- hexagonal NaNbTe₂ (space group P6₃/mmc, No. 194), gap: HSE06, wavelength: 1064, thickness: 500: an independent-particle absorption spectrum (r2SCAN+rVV10, shifted to HSE06's gap) (remark: on HSE06's gap) absorption coefficient at 1064 nm 0.00 per μm, limiting solar efficiency of a film 500 nm thick 21.8 %, refractive index at 1064 nm 4.76, birefringence at 1064 nm 2.177
- rhombohedral CaLaN₂H (space group R3m, No. 160): r2SCAN+rVV10, for one domain at 0 K size of the longitudinal piezoelectric coefficient d along c 2.4 pC/N
- tetragonal Sr₃Ca₂Ge₃ (space group I4cm, No. 108): r²SCAN calculated band gap 0.0 eV
- RhPdBe2 (space group Fm-3m): r²SCAN phonon-limited resistivity at 300 K 4 μΩ cm
- CaSn2Sb2Te (space group P4/nmm): r²SCAN share of sunlight that a flat surface absorbs 26 %, plasmonic quality −ε1/ε2 at 532 nm 0.86, reflectance at 532 nm 73 %, transmittance of daylight through a film 10 nm thick 21 %, contrast of the reflectance between polarisations at 532 nm 5 points, ratio of the second-greatest to the greatest of the three principal plasma energies 1
- tetragonal ordered In₀.₅Al₀.₅S (space group I4/mcm, No. 140): r2SCAN+rVV10 calculated band gap 0.0 eV
- TlAlF4 (space group I4/mcm): r²SCAN energy of formation -3.3 eV/atom
- ZnGa2P4 (space group C2/c): r²SCAN calculated band gap 0.8 eV
- tetragonal LuNbO₄ (space group I4₁/amd, No. 141): HSE06 calculated least direct gap 5.64 eV
- tetragonal CaBi₂O₄ (space group I4/mmm, No. 139): HSE06 calculated least direct gap 1.78 eV
- tetragonal Rb₃PdH₃ (space group P4/mmm, No. 123): r2SCAN+rVV10 density 3.63 g/cm³, energy above competing phases 3 meV/atom, cohesive energy 2.27 eV/atom
- Y2Ti3WO12 (space group P21/c): HSE06 calculated band gap 4.3 eV